Calculated properties

PBE0-D3(BJ)//ωB97X-D3(BJ) (ωB97X-V for some structures) gives the gas-phase oxidative addition Ru(PhEt) + H2S → RuH(PhEt)(SH) (PhEt: ethylbenzene) (remark: the same calculation in ωB97M-V missed its lab check on activation energies) an enthalpic barrier at 298 K from infinitely separated reactants along the triplet reaction path of -91.2 kJ/mol.
ωB97M-V//ωB97X-D3(BJ) gives the gas-phase formation of Si(NH2)2(OCH3)2 and CH3OH from Si(NH2)(OCH3)3 and NH3 by protonolysis (remark: this method missed its lab check on activation energies) a ΔH‡ (298 K, singlet path, vs. separated reactants) of 103.2 kJ/mol.
CCSD(T)//ωB97X-D3(BJ) predicts that the gas-phase protolysis ZrCl4 + CH3CH2OH → Zr(CH3CH2O)Cl3 + HCl (remark: the same calculation in ωB97M-V missed its lab check on activation energies; its basis overbinds saddles with such heavy atoms, so the barrier is probably too low) has a ΔH‡ (298 K, singlet path, vs. separated reactants) of -7.4 kJ/mol.
CCSD(T)//ωB97X-D3(BJ) gives the oxidative addition PtCl2(CO)2(g) + H2S(g) → PtH(SH)Cl2(CO)2(g) (remark: the same calculation in ωB97M-V missed its lab check on activation energies; its basis overbinds saddles with such heavy atoms, so the barrier is probably too low) a ΔH‡ (298 K, singlet path, vs. separated reactants) of 151.3 kJ/mol.
PW6B95-D3(BJ)//ωB97X-D3(BJ) gives the gas-phase oxygen transfer NbCp(CO)3 + N2O → NbOCp(CO)3 + N2 (remark: the same calculation in ωB97M-V missed its lab check on activation energies; a far lower saddle may exist) a ΔH‡ (298 K, singlet path, vs. separated reactants) of -16.5 kJ/mol.
r2SCAN-D4//ωB97X-D3(BJ) predicts that the gas-phase formation of Sn(CH3O)3(CH3) and CH4 from Sn(CH3O)2(CH3)2 and CH3OH by protonolysis (remark: the same calculation in ωB97M-V missed its lab check on activation energies) has a ΔH‡ (298 K, singlet path, vs. separated reactants) of 95.3 kJ/mol.
ωB97M-V//ωB97X-D3(BJ) predicts that the gas-phase formation of SiBr(OCH3)3 and HBr from SiBr2(OCH3)2 and CH3OH by protonolysis (remark: this method missed its lab check on activation energies) has a ΔH‡ (298 K, singlet path, vs. separated reactants) of 40.8 kJ/mol.
PW6B95-D3(BJ)//ωB97X-D3(BJ) predicts that the gas-phase abstraction Ta((CH3)3CN)(N(CH3)2)3 + OH → Ta(CH3C(CH2)(CH3)N)(N(CH3)2)3 + H2O (remark: the same calculation in ωB97M-V missed its lab check on activation energies) has an enthalpy of the doublet transition state relative to the separated reactants at 298 K of -18.2 kJ/mol.
PW6B95-D3(BJ)//ωB97X-D3(BJ) predicts that the gas-phase reaction MoH2Cp2 + SiF(OSiH3)3 → MoH2CpF + Si(OSiH3)3(cyclo[CHCHCHCHCH]) (second reactant: a molecular model of a fluoride; surface modeled: silica) (remark: not checked against measurements; the saddle lies below the separated products) has a ΔH‡ (298 K, singlet path, vs. separated reactants) of 187.7 kJ/mol.
CCSD(T)//ωB97X-D3(BJ) predicts that the insertion SiCl4(g) + GeH2(g) → GeH2ClSiCl3(g) (remark: the same calculation in ωB97M-V missed its lab check on activation energies; its basis overbinds saddles with such heavy atoms, so the barrier is probably too low) has a ΔH‡ (298 K, singlet path, vs. separated reactants) of 13.7 kJ/mol.
PW6B95-D3(BJ)//ωB97X-D3(BJ) gives the gas-phase abstraction Sc(Me-amd)Cp2 + H → Sc(CH3NC(CH2)NCH3)Cp2 + H2 (Me-amd: N,N'-dimethylacetamidinate) (remark: the same calculation in ωB97M-V missed its lab check on activation energies) an enthalpy of the doublet transition state relative to the separated reactants at 298 K of 21.0 kJ/mol.
ωB97M-V//ωB97X-D3(BJ) gives the gas-phase abstraction Ru(cymene)(chd) + OH → Ru(cyclo[CH2CHCHCHCHCH])(cymene) + H2O (chd: 1,3-cyclohexadiene, cymene: p-cymene) (remark: this method missed its lab check on activation energies) an enthalpy of the doublet transition state relative to the separated reactants at 298 K of -10.6 kJ/mol.
PW6B95-D3(BJ)//ωB97X-D3(BJ) predicts that the gas-phase protolysis MoO2(acac)2 + HCl → MoO2(acac)Cl + Hacac (Hacac: acetylacetone (enol), acac: acetylacetonate) (remark: the same calculation in ωB97M-V missed its lab check on activation energies) has a ΔH‡ (298 K, singlet path, vs. separated reactants) of 31.9 kJ/mol.
ωB97M-V//ωB97X-D3(BJ) gives gas-phase ligand exchange between RuCl4 and GeH4 to form RuHCl3 and GeH3Cl (remark: not checked against measurements; a ground state's spin is unsure; spin-contaminated) a ΔH‡ (298 K, singlet path, vs. separated reactants) of 64.4 kJ/mol.
r2SCAN-D4//ωB97X-D3(BJ) (ωB97X-V for some structures) gives gas-phase silyl group transfer between MoBr4 and SiH2Cl2 producing Mo(SiHCl2)Br3 and HBr (remark: not checked against measurements) an enthalpic barrier at 298 K from infinitely separated reactants along the triplet reaction path of 115.9 kJ/mol.
CCSD(T)//ωB97X-D3(BJ) predicts that the gas-phase silylation SiF4 + SiH2Cl2 → SiHCl2SiF3 + HF (remark: not checked against measurements) has a ΔH‡ (298 K, singlet path, vs. separated reactants) of 323.8 kJ/mol.
ωB97M-V//ωB97X-D3(BJ) gives the gas-phase addition WOCl4 + HF → W(OH)Cl4F (remark: not checked against measurements) a ΔH‡ (298 K, singlet path, vs. separated reactants) of 79.0 kJ/mol.
PW6B95-D3(BJ)//ωB97X-D3(BJ) gives the gas-phase formation of SiH(NH2)3 and CH4 from SiH(CH3)(NH2)2 and NH3 by protonolysis (remark: the same calculation in ωB97M-V missed its lab check on activation energies) a ΔH‡ (298 K, singlet path, vs. separated reactants) of 161.7 kJ/mol.
ωB97M-V//ωB97X-D3(BJ) predicts that the gas-phase oxidative addition Mo(EtCp)2 + CH4 → MoH(EtCp)2(CH3) (remark: this method missed its lab check on activation energies) has a ΔH‡ (298 K, singlet path, vs. separated reactants) of 63.3 kJ/mol.
r2SCAN-D4//ωB97X-D3(BJ) predicts that the oxidative addition Ru(CO)4(g) + HF(g) → RuHF(CO)4(g) (remark: the same calculation in ωB97M-V missed its lab check on activation energies) has a ΔH‡ (298 K, singlet path, vs. separated reactants) of 48.3 kJ/mol.
PW6B95-D3(BJ)//ωB97X-D3(BJ) gives the addition reaction MoO2(acac)2 + HI → MoO(acac)2(OH)I in the gas phase (acac: acetylacetonate) (remark: not checked against measurements) a ΔH‡ (298 K, singlet path, vs. separated reactants) of 50.9 kJ/mol.
PW6B95-D3(BJ)//ωB97X-D3(BJ) gives the gas-phase formation of Sn(OH)4 and CH4 from Sn(CH3)(OH)3 and H2O by protonolysis (remark: the same calculation in ωB97M-V missed its lab check on activation energies) a ΔH‡ (298 K, singlet path, vs. separated reactants) of 128.5 kJ/mol.
PW6B95-D3(BJ)//ωB97X-D3(BJ) predicts that the gas-phase formation of SnF2 and HCl from SnClF and HF by protonolysis (remark: the same calculation in ωB97M-V missed its lab check on activation energies; the saddle lies below the separated products) has a ΔH‡ (298 K, singlet path, vs. separated reactants) of -6.7 kJ/mol.
PW6B95-D3(BJ)//ωB97X-D3(BJ) gives the gas-phase abstraction Ru(cod)(CO)3 + H → Ru(cyclo[CH2CH2CHCHCH2CHCHCH])(CO)3 + H2 (cod: 1,5-cyclooctadiene) (remark: the same calculation in ωB97M-V missed its lab check on activation energies) an enthalpy of the doublet transition state relative to the separated reactants at 298 K of 1.6 kJ/mol.